First-principles data

[r2SCAN meta-GGA] Sr2AlSbO6 (Fm-3m, cubic): EST(h⁺) = 0.24 eV, self-trapped hole level depth = 1.16 eV
[VASP (r2SCAN)] +0.5%-strained InP with zinc doping of 2×10¹³ cm⁻³ (remark: the next with an even envelope): spacing to the next energy level = 23.2 meV
[r2SCAN meta-GGA] PbBi2O6 (P-31m, trigonal): calculated VBM–CBM gap = 0.78 eV; vs lab value: band gap 1.92 eV (PbSb2O6 type)
[GGA-PBEsol] 1.5-micron-thick Al3InP4 with 2E15/cm³ doping: formation enthalpy from the binaries = 8.6 meV/atom
[r2SCAN meta-GGA] CuNiO3 (R-3, rhombohedral), Vac_O⁰ center: change in net magnetic moment per vacancy = -6 μ_B
[GGA-PBEsol] L21 Co2TaSn: density = 12.34 g/cm^3, density of states at the Fermi level = 0.47 per eV per atom
[a learned potential, on a structure that the potential relaxed and DFT didn't] LaV3Ga2Sb2 (Fmmm, orthorhombic): equilibrium volume V0 from ML force field relaxation only (no DFT relaxation) = 19.77 Å3/atom, energy of formation ΔEf from a machine-learned interatomic potential at the geometry optimized with that potential rather than DFT = -0.382 eV per atom, energy relative to competing phases from a machine-learning potential, on a geometry optimized with the potential but not with DFT = 193 meV/atom
[HSE06 hybrid DFT] Li3LaBi2 (P-3m1): calculated VBM–CBM gap = 0.33 eV
[r2SCAN+rVV10] AlAsO4 (I41md): electron band mass = 0.36 mₑ
[VASP (PBE)] surface layer doped with phosphorus (2×10¹⁹ cm⁻³, initially 50 nm deep) in germanium with 1×10¹⁷ cm⁻³ background gallium after 10000 s of diffusion at 525 °C: electrically active impurity concentration at the surface = 1.87 10¹⁹ cm⁻³
[PET-MAD (on structures that it relaxed, not DFT)] YNiGa2 (010) (Cmcm, orthorhombic): NH3 dissociation barrier starting from the gas-phase molecule, with energies and relaxed structures from a machine-learned interatomic potential = 0.00 eV, ΔE‡(NH3* dissociation, MLIP//MLIP) = 0.93 eV
[BEEF-vdW] TiCoGa5 (P4/mmm): net spin moment = 0.00 μB/atom